Simulation summary

When the product complex of the gas-phase ligand exchange MoOF4 + Zn(C2H5)2 → MoO(C2H5)F3 + Zn(C2H5)F (singlet) is calculated with ωB97X-D3(BJ), the d(Zn–F) for the bond formed by the reaction is 1.97 Å and the MBO(Zn–F) for the bond formed during the reaction is 0.35.